Calculated properties

We ran hybrid DFT (HSE06) on MgSnPAs (space group Cc) and found that its calculated band gap is 1.65 eV. We ran hybrid DFT (HSE06) on MgZn5S3Se3 (space group P3m1) and found that its calculated band gap is 2.80 eV. We ran HISS on CaMgAu2Sn (space group I-4m2) (at the lattice parameters of SrMgAu2Sn) and found that its calculated band gap is 0.00 eV. We ran TM on Cd2Zn5STe6 (space group R3m) and found that its calculated band gap is 0.45 eV. When ordered Bi2Se0.5Te2.5 (space group C2/m) is calculated with MVS, the calculated band gap is 0.39 eV. When BaZnPH (space group P3m1) is calculated with DFT (PBEsol), the calculated band gap is 1.17 eV. We ran DFT (PBEsol) on ordered LaCN2I0.5Br0.5 (space group Pm) and found that its calculated band gap is 2.60 eV. We ran DFT (LDA) on TiSnS3Se (space group Pm) (at 8 GPa) and found that its calculated band gap is 0.00 eV.